Calculated properties

ordered Sc0.6Al0.4N (#166), In atom occupying an Al lattice site (In(Al)), 1-in-8 replacement | PBE0 | calculated maximum gap around the Fermi energy: 2.119 eV | calculated energy separation between the highest filled and lowest empty states: 2.119 eV
ordered CdSnAs0.5P1.5 (#5), In atom occupying a Cd lattice site (In(Cd)), 1-in-8 replacement | r²SCAN+rVV10 | calculated maximum gap around the Fermi energy: 0.414 eV | calculated energy separation between the highest filled and lowest empty states: 0.000 eV
indium scandium aluminum oxide (In2ScAlO6) (#187) | DFT (PBEsol) | calculated maximum gap around the Fermi energy: 2.204 eV | calculated energy separation between the highest filled and lowest empty states: 2.204 eV
indium gallium magnesium oxide (InGaMgO4) (#160), neutral vacancy on the Mg sublattice (V(Mg)), calculated in a cell of 28 atoms | DFT (PBEsol) | calculated maximum gap around the Fermi energy: 1.713 eV | calculated energy separation between the highest filled and lowest empty states: 0.000 eV
ordered Cd0.5Zn0.5SnO3 (#146) | HSE06@PBE | calculated maximum gap around the Fermi energy: 2.953 eV | calculated energy separation between the highest filled and lowest empty states: 2.953 eV
ScSbO4 (#82), F atom occupying an O lattice site (F(O)), 6.25% F substitution | revPBE | calculated maximum gap around the Fermi energy: 1.726 eV | calculated energy separation between the highest filled and lowest empty states: 0.730 eV
gamma-SnF2 (P41212) | PBE0@PBE | calculated maximum gap around the Fermi energy: 4.759 eV | calculated energy separation between the highest filled and lowest empty states: 4.759 eV
TiSiC2 (P3m1), neutral Ti interstitial, 36-atom cell | mBJ | calculated maximum gap around the Fermi energy: 1.116 eV | calculated energy separation between the highest filled and lowest empty states: 0.000 eV